Ta7Nb (space group I4/mmm) was studied in r2SCAN, where its resistivity times mean free path along worst axis equals 5.83 ×10⁻¹⁶ Ω m². Within r2SCAN+rVV10, Cu(BF$_4$)$_2$ (copper fluoroborate) (space group C2/m, #12) is found to have a distance to the next valence band of its spin of 0.68 eV and a distance to the valence top of the other spin of 0.81 eV. Th3Pt (space group Cmcm) was studied in r2SCAN, where its interband ε2 (0.5 eV) equals 135, its interband ε2 (0.75 eV) equals 109, its interband ε2 (1 eV) equals 70, its interband ε2 (1.25 eV) equals 50, its interband ε2 (1.5 eV) equals 41 and its interband ε2 (2 eV) equals 27. Within r2SCAN, Ca8IrPd2 (space group C2/m) is found to have a states at the Fermi level per eV per atom of its element (Ca 3d) of 0.44, a states at the Fermi level per eV per atom of its element (Ir 5d) of 0.18 and a states at the Fermi level per eV per atom of its element (Pd 4d) of 0.093. Within r2SCAN, ScOs2 (space group P63/mmc) is found to have a permittivity at 633 nm (ε1) of -2.5 and a permittivity at 633 nm (ε2) of 35. Within r2SCAN, Zr$_4$SiTe$_2$ (space group I4/mcm, #140) is found to have a nearest neighbours (Si–Si) of 2.61 Å, a nearest neighbours (Zr–Si) of 2.73 Å and a nearest neighbours (Zr–Te) of 3.02 Å. Within r2SCAN, Hf$_3$Ta$_3$N (space group Fd$\bar{3}$m, #227) is found to have a mean Bader charge (Hf) of 1.26 e, a mean Bader charge (Ta) of -0.62 e and a mean Bader charge (N) of -1.92 e. The 119Sn Mössbauer spectrum of CdInSnBr$_5$ (space group C2/c, #15) was studied in r2SCAN+rVV10, where its isomer shift against CaSnO3 or SnO2 (Sn) equals 4.23 mm/s, its quadrupole splitting (Sn) equals 0.50 mm/s, its field gradient Vzz (Sn) equals -5.99 ×10²¹ V/m² and its field gradient's asymmetry (Sn) equals 0.08. Within r2SCAN+rVV10, CsPbLaO3 (space group P21/m) is found to have an energy above hull of 63 meV/atom, a cohesive energy of 5.11 eV/atom, a density of 6.98 g/cm³ and a formation energy with spin-orbit coupling of -2.293 eV/atom. Within r2SCAN+rVV10, K$_3$CePr$_2$Se$_6$ (space group C2/m, #12) is found to have an electrons per atom (filled shells, K 3p) of 6.0, a band centre from the valence band top (filled shells, K 3p) of -14.31 eV, an electrons per atom (filled shells, Ce 5d) of 1.7, an electrons per atom (filled shells, Ce 4f) of 1.2, a band centre from the valence band top (filled shells, Ce 4f) of -0.23 eV and an electrons per atom (filled shells, Pr 5d) of 1.8. Within r2SCAN, Mg$_2$Ir$_2$Al (space group Immm, #71) is found to have a plasma frequency of 4.41 eV, a rms Fermi velocity of 6.14 ×10⁵ m/s, a resistivity times mean free path of 16.7 ×10⁻¹⁶ Ω m², a lowest plasma frequency of 3.51 eV, a highest plasma frequency of 5.45 eV and a resistivity times mean free path along best axis of 13.1 ×10⁻¹⁶ Ω m². LaRu$_2$SiP (space group I4mm, #107) was studied in r2SCAN, where its energy of formation equals -1.08 eV/atom. Within r2SCAN+rVV10, Ag$_2$BeCl$_4$ (space group I$\bar{4}$2m, #121) is found to have a field gradient Vzz (Ag) of -5.89 ×10²¹ V/m², a field gradient's asymmetry (Ag) of 0.57, a field gradient Vzz (Be) of 0.00 ×10²¹ V/m², a field gradient Vzz (Cl) of -7.08 ×10²¹ V/m², a field gradient's asymmetry (Cl) of 0.36 and a quadrupole coupling size (Cl) of 14.0 MHz. Within r2SCAN, Ra$_2$AmTaO$_6$ (space group I4/m, #87) is found to have an energy of formation of -3.20 eV/atom. Within HSE06, Sr$_2$UPuN$_4$ (space group P2/m, #10) is found to have a computed least direct gap of 0.33 eV. Within r2SCAN+U, Mn$_2$GaCr$_3$O$_8$ (space group R$\bar{3}$m, #166) is found to have a field gradient Vzz (Mn) of 0.25 ×10²¹ V/m², a field gradient's asymmetry (Mn) of 0.00, a quadrupole coupling size (Mn) of 1.97 MHz, a highest NQR line (Mn) of 0.591 MHz, a field gradient Vzz (Ga) of -2.68 ×10²¹ V/m² and a field gradient's asymmetry (Ga) of 0.00.